Computed values

Crystal; Symmetry; Method; Bulk modulus B_0 [GPa]
hexagonal AlSiSr; P-6m2; DFT (PBEsol); 56